{"formula": "polar orthorhombic HfO2", "sg": "#29", "case": "Si_Hf-Si_Hf, charge +1, spin 1/2, about C1 symmetry, nucleus: O with 1 Si at 1.81 Å and 2 Hf at 2.32 to 2.65 Å, with the most spin", "xc": "r2SCAN on HSE06 geometries", "remark": "a lower, rearranged state exists; the electron may be partly the host's own", "quadrupole coupling eQVzz/h of ¹⁷O [MHz]": -9.20, "net spin on the atom (in its Voronoi cell) [electrons]": 0.663}
{"formula": "bixbyite In2O3", "case": "F_i defect, total magnetic moment 2 μB for q = +1 and 1 μB for q = 0", "xc": "HISS", "remark": "the same atoms are lower as another defect; the host itself traps this carrier about as well; this method missed its lab check", "transition level above valence band (+1/0) [eV]": 0.62, "transition level below conduction band (+1/0) [eV]": 2.93}
{"formula": "amorphous In-Ga-Zn oxide (In:Ga:Zn = 1:4:1)", "case": "O atom (bonded to 1 In, 1 Ga and 1 Zn; 2.81 Å from the defect) at interstitial H (charge +1; as a hydroxyl; nearest metals Ga at 2.4 Å, Ga at 2.6 Å, In at 2.6 Å, Zn at 2.8 Å and In at 3.3 Å)", "xc": "r²SCAN", "remark": "not checked against measurements; a learned potential made the glass; includes a lasting rearrangement of the glass; without the cell's charged background, about 0.2 eV higher per unit of positive charge; with the core hole its sign may differ", "initial-state O 1s binding-energy shift (relative to its element's mean in the defect-free film) [eV]": -0.55, "initial-state O 1s binding-energy shift (relative to the same atom without the defect) [eV]": -0.02}
{"formula": "stibnite (Sb2S3)", "case": "Ta_Sb defect, 4c site, 5 S neighbors, mean distance 2.70 Å, chemical potentials giving the lowest formation energy: Δμ(Ta) = -2.56 eV, Δμ(Sb) = 0 eV (elemental references)", "xc": "r2SCAN+rVV10 with HSE06 band edges", "remark": "a lower state may be missing; not checked against measurements", "formation energy with Fermi level at valence band top (charge +2) [eV]": -1.02, "formation energy with Fermi level at valence band top (charge +1) [eV]": 0.35, "formation energy with Fermi level at valence band top (charge 0) [eV]": 1.79, "formation energy with Fermi level at valence band top (charge -1) [eV]": 3.19, "formation energy with Fermi level at valence band top (charge -2) [eV]": 4.87, "formation energy with Fermi level in mid gap [eV]": 0.81}